Simulation summary

r2SCAN run on Zr4Mn3Fe3Ni2 in R-3m, no. 166 finished: mean energy for a set of vacant lattice sites = 2.17 eV
r2SCAN run on GaAl2Ge2As3(11-20) surface in R3m, no. 160 finished: ionization potential (IP) = 5.19 eV
r2SCAN run on YScS3 in Pnma finished: electronic part of the relative permittivity at the r²SCAN level = 7.28
r2SCAN run on FePSe in P21/c, no. 14 finished: magnetic moment = 0.00 μ_B/atom
r2SCAN+rVV10 run on Tl2CS3 in C2/c, (20-1) surface finished: surface energy = 0.28 J/m2
r2SCAN run on Li2MgZn4TiS8 in P-4 finished: ΔEf = -1.20 eV/atom
r2SCAN+U run on hollandite-type MnO2 finished: volumetric mass density = 4.27 g/cc, E_hull (compound itself excluded from the hull) = 8 meV per atom; vs expt.: density 4.21 g/cm³ (α)
r2SCAN+rVV10 run on NaZn3GaS5 in P212121, no. 19 finished: magnetic moment = 0.00 μ_B/atom
r2SCAN run on Mg2Sn5Te8 in R-3m, no. 166 (remark: the magnetic order is undecided) finished: maximum local magnetic moment = 0.06 μB, saturation magnetization = 0.01 T, abs(P(EF)) = 22 %
r2SCAN run on Sr-åkermanite (Sr2MgSi2O7) in P-421m, no. 113, (102) surface (remark: perhaps lowered by a distortion) finished: surface energy = 1.15 J/m2
r2SCAN+rVV10 run on Rb4NaCuO3 in Immm, no. 71 finished: average volume per atom = 22.8 Å^3/atom
r2SCAN run on ThMg35B72 in P6/mmm, no. 191 (remark: metallic, and in good metals electrons carry most of the heat) finished: mean sound velocity (Debye average) = 6.96 km/s, maximum speed of sound in any direction = 12.17 km/s, minimum acoustic velocity v_min over all propagation directions = 4.97 km/s, polycrystalline specific acoustic impedance ρv_L = 30.6 MRayl, Cahill minimum thermal conductivity κ_min at 300 K = 1.72 W/(m·K)